Compound & Case & Theory & Remark & C_Q(⁶⁷Zn) [MHz] & Electric field gradient asymmetry parameter \\
\hline
low-density a-InGaZnO$_{4}$ model with ρ = 5.53 g·cm⁻³ & Zn atom (bonded to 4 O at 1.88 to 2.27 Å), sample 5, generated by quenching, no defect introduced & r²SCAN & such values missed their lab check; a learned potential made the glass & 36.0 & 0.16 \\